Calculations on LiGd2BeAl2 in C2/m with DFT (r2SCAN) yield a net spin moment of 0.00 Bohr magnetons per atom. Calculations on cubic Hf3N4 in I-43d with DFT (r2SCAN) yield a net spin moment of 0.00 Bohr magnetons per atom. Calculations on MoBrCl2 in Cmcm with r2SCAN+U+rVV10 yield a net spin moment of 0.00 Bohr magnetons per atom. Calculations on ZnMnSe2 in Pna21 with r2SCAN+rVV10 yield a net spin moment of 0.00 Bohr magnetons per atom. With DFT (r2SCAN), we obtain for Na7Gd3O6(O2)2 in P-3m1 a net spin moment of 0.00 Bohr magnetons per atom. With r2SCAN0, we obtain for calcite LuBO3 a net spin moment of 0.00 Bohr magnetons per atom. Calculations on ZnFe2S4 in I-4 with DFT (r2SCAN) yield a net spin moment of 0.00 Bohr magnetons per atom. With r2SCAN+rVV10, we obtain for KSrCl3 in Pnma a net spin moment of 0.00 Bohr magnetons per atom. Calculations on Ta2CN in R-3m with DFT (PBE) yield a net spin moment of 0.00 Bohr magnetons per atom. Calculations on MgB2C2 in Pnnm with DFT (r2SCAN) yield a net spin moment of 0.00 Bohr magnetons per atom. With hybrid DFT (HSE06), we obtain for LiSrP in P-6m2 a net spin moment of 0.00 Bohr magnetons per atom. With DFT (r2SCAN), we obtain for LaNiGa in P-62m a net spin moment of 0.00 Bohr magnetons per atom. With r2SCAN+U, we obtain for NiCoMnF6 in P312 a net spin moment of 0.67 Bohr magnetons per atom. Calculations on LiAc2BiO6 in P21/c with DFT (r2SCAN) yield a net spin moment of 0.00 Bohr magnetons per atom. With r2SCAN+U, we obtain for monoclinic Bi2O3 a net spin moment of 0.00 Bohr magnetons per atom. With r2SCAN+rVV10, we obtain for GeSbI2 in P3m1 a net spin moment of 0.00 Bohr magnetons per atom. Calculations on LiMnGeF7 in Pnn2 with r2SCAN+rVV10 yield a net spin moment of 0.00 Bohr magnetons per atom. With DFT (PBE), we obtain for CoNbO4 in C2/m a net spin moment of 0.00 Bohr magnetons per atom. Calculations on Mn2Pd5Ge in P4/mmm with DFT (PBE) yield a net spin moment of 0.02 Bohr magnetons per atom. Calculations on Au2ReCl6 in Fm-3m with DFT (r2SCAN) yield a net spin moment of 0.00 Bohr magnetons per atom. With r2SCAN+rVV10, we obtain for AgPb2BS4 in I-42m a net spin moment of 0.00 Bohr magnetons per atom. With DFT (r2SCAN), we obtain for W3P in I-42m a net spin moment of 0.00 Bohr magnetons per atom. Calculations on (SOCl2)(POCl3) in P1 with r2SCAN+D4 yield a net spin moment of 0.00 Bohr magnetons per atom. With DFT (r2SCAN), we obtain for LiGd2AsS2 in Immm a net spin moment of 0.00 Bohr magnetons per atom. Calculations on Mn3Fe4Pd8Al9 in P4/mmm with DFT (r2SCAN) yield a net spin moment of 0.20 Bohr magnetons per atom. Calculations on Cs2InGaBr6 in Fm-3m with DFT (r2SCAN) yield a net spin moment of 0.00 Bohr magnetons per atom. With DFT (r2SCAN), we obtain for MnB3 in P-6m2 a net spin moment of 0.00 Bohr magnetons per atom. With DFT (r2SCAN), we obtain for BiMgS2Br in C2/m a net spin moment of 0.00 Bohr magnetons per atom. With r2SCAN+U, we obtain for KCrUO6 in P21/c a net spin moment of 0.00 Bohr magnetons per atom. Calculations on TlBa2TaO6 in Fm-3m with r2SCAN+rVV10 yield a net spin moment of 0.00 Bohr magnetons per atom. Calculations on HgSeS2 in C2/c with DFT (r2SCAN) yield a net spin moment of 0.00 Bohr magnetons per atom. Calculations on BaScCu2P2 in P-3m1 with DFT (r2SCAN) yield a net spin moment of 0.00 Bohr magnetons per atom.